## tetragonal Ni$_2$MnAl (space group I4/mmm)
r2SCAN meta-GGA results
quadrupole coupling size (Mn): 0.663 MHz
highest NQR line (Mn): 0.199 MHz
field gradient Vzz (Al): 0.21 ×10²¹ V/m²
field gradient's asymmetry (Al): 0.00
quadrupole coupling size (Al): 0.748 MHz
highest NQR line (Al): 0.224 MHz

## cubic EuAmZrTiO$_6$ (space group F$\bar{4}$3m)
r2SCAN+U results
quadrupole coupling size (O): 0.652 MHz
highest NQR line (O): 0.187 MHz

## hexagonal Ni$_2$AlSi (space group P6$_3$/mmc)
r2SCAN meta-GGA results
quadrupole coupling size (Al): 1.76 MHz
highest NQR line (Al): 0.527 MHz
field gradient Vzz (Si): 7.01 ×10²¹ V/m²
field gradient's asymmetry (Si): 0.00

## tetragonal Bi$_2$InO$_4$Cl (space group P4/mmm)
r2SCAN meta-GGA results
quadrupole coupling size (In): 13.2 MHz
highest NQR line (In): 2.20 MHz
field gradient Vzz (O): -3.52 ×10²¹ V/m²
field gradient's asymmetry (O): 0.89
quadrupole coupling size (O): 2.18 MHz
highest NQR line (O): 0.587 MHz

## rhombohedral BaAlF$_6$ (space group R$\bar{3}$m)
r2SCAN meta-GGA results
quadrupole coupling size (Al): 1.38 MHz
highest NQR line (Al): 0.415 MHz
field gradient Vzz (F): -6.29 ×10²¹ V/m²
field gradient's asymmetry (F): 0.43

## tetragonal Zr$_2$VAl (space group P4/mmm)
r2SCAN meta-GGA results
quadrupole coupling size (V): 2.77 MHz
highest NQR line (V): 0.594 MHz
field gradient Vzz (Al): -0.96 ×10²¹ V/m²
field gradient's asymmetry (Al): 0.00
quadrupole coupling size (Al): 3.40 MHz
highest NQR line (Al): 1.02 MHz

## trigonal AlSnTaO$_6$ (space group P$\bar{3}$1c)
r2SCAN meta-GGA results
quadrupole coupling size (O): 4.49 MHz
highest NQR line (O): 1.27 MHz

## monoclinic RbTlGeOSeS (space group C2/m)
r2SCAN+rVV10 results
quadrupole coupling size (S): 23.7 MHz
highest NQR line (S): 12.0 MHz

## Mo2CrGa (space group Ama2)
r2SCAN meta-GGA results
quadrupole coupling size (Ga): 6.15 MHz
highest NQR line (Ga): 3.10 MHz

## orthorhombic ZrZn$_2$Ga$_3$ (space group Cmmm)
r2SCAN meta-GGA results
quadrupole coupling size (Zn): 3.89 MHz
highest NQR line (Zn): 1.06 MHz

## monoclinic Ga$_2$Al (space group C2/m)
r2SCAN meta-GGA results
quadrupole coupling size (Al): 0.938 MHz
highest NQR line (Al): 0.270 MHz

## cubic Gd$_3$Ni$_6$Al$_2$ (space group Im$\bar{3}$m)
r2SCAN meta-GGA results
quadrupole coupling size (Ni): 10.6 MHz
highest NQR line (Ni): 5.41 MHz
field gradient Vzz (Al): 2.39 ×10²¹ V/m²
field gradient's asymmetry (Al): 0.00
quadrupole coupling size (Al): 8.48 MHz
highest NQR line (Al): 2.54 MHz

## SrNbV2O8 (space group P-3m1)
r2SCAN+U results
quadrupole coupling size (Nb): 16.2 MHz
highest NQR line (Nb): 2.69 MHz
field gradient Vzz (V): -0.29 ×10²¹ V/m²
field gradient's asymmetry (V): 0.00
quadrupole coupling size (V): 0.371 MHz
highest NQR line (V): 0.079 MHz

## monoclinic Ag$_3$Mg$_2$RuO$_6$ (space group C2/m)
r2SCAN meta-GGA results
quadrupole coupling size (Ru): 33.7 MHz
highest NQR line (Ru): 9.44 MHz

## cubic Nb$_3$Ni$_6$Al$_2$ (space group Im$\bar{3}$m)
r2SCAN meta-GGA results
quadrupole coupling size (Ni): 7.46 MHz
highest NQR line (Ni): 3.81 MHz
field gradient Vzz (Al): 1.63 ×10²¹ V/m²
field gradient's asymmetry (Al): 0.00
quadrupole coupling size (Al): 5.79 MHz
highest NQR line (Al): 1.74 MHz

## KBe2CrF8 (space group R-3)
r2SCAN+U results
quadrupole coupling size (Be): 0.558 MHz
highest NQR line (Be): 0.279 MHz
field gradient Vzz (Cr): -0.59 ×10²¹ V/m²
field gradient's asymmetry (Cr): 0.00
quadrupole coupling size (Cr): 2.15 MHz
highest NQR line (Cr): 1.08 MHz